Simulation summary

1. aqueous [MnI(H2O)5]⁺ ion, sextet state, octahedral geometry: ωB97M-V/SMD//B3LYP-D4 with no outer waters Wiberg bond order from Mn to I 0.30, lowest Wiberg bond order from Mn to water 0.13, highest Wiberg bond order from Mn to water 0.14